## trigonal KTaTeO6 (space group No. 163)
HSE06 results
calculated least direct gap: 4.23 eV
calculated band gap with spin-orbit coupling: 4.13 eV
calculated least direct gap with spin-orbit coupling: 4.22 eV

## tetragonal GdLuCu2O2Te2 (space group No. 99)
HSE06 results
calculated least direct gap: 2.05 eV
calculated band gap with spin-orbit coupling: 1.80 eV

## CoGeTeO6 (space group P-31c)
HSE06 results
calculated least direct gap: 3.60 eV
calculated band gap with spin-orbit coupling: 3.54 eV

## Bi2O(SeO4)2 (space group P-1)
r²SCAN results
calculated least direct gap: 3.71 eV
calculated band gap with spin-orbit coupling: 3.26 eV

## monoclinic FrAg2CuSe2 (space group No. 12)
r²SCAN+rVV10 results
calculated least direct gap: 2.12 eV
calculated band gap with spin-orbit coupling: 1.84 eV
calculated least direct gap with spin-orbit coupling: 2.08 eV

## tetragonal Cs2SrSnBr6 (space group No. 123)
HSE06 results
calculated least direct gap: 1.74 eV
calculated band gap with spin-orbit coupling: 1.49 eV
calculated least direct gap with spin-orbit coupling: 1.49 eV

## orthorhombic CsYMgSe3 (space group No. 63)
HSE06 results
calculated least direct gap: 3.39 eV
calculated band gap with spin-orbit coupling: 3.19 eV
calculated least direct gap with spin-orbit coupling: 3.29 eV

## monoclinic Ag2HfAs2O6 (space group No. 12)
HSE06 results
calculated least direct gap: 3.91 eV
calculated band gap with spin-orbit coupling: 3.03 eV
calculated least direct gap with spin-orbit coupling: 3.91 eV

## monoclinic NaOsBr6 (space group No. 15)
r²SCAN+rVV10 results
calculated least direct gap: 0.70 eV
calculated band gap with spin-orbit coupling: 0.58 eV

## rhombohedral Lu2GeI2 (space group No. 166)
HSE06 results
calculated least direct gap: 1.13 eV
calculated band gap with spin-orbit coupling: 0.42 eV
calculated least direct gap with spin-orbit coupling: 1.11 eV

## orthorhombic TlBa2BiS5 (space group No. 36)
HSE06 results
calculated least direct gap: 1.68 eV
calculated band gap with spin-orbit coupling: 1.21 eV
calculated least direct gap with spin-orbit coupling: 1.65 eV

## monoclinic Hg3Te2IBr (space group No. 12)
HSE06 results
calculated least direct gap: 2.14 eV
calculated band gap with spin-orbit coupling: 1.91 eV
calculated least direct gap with spin-orbit coupling: 2.03 eV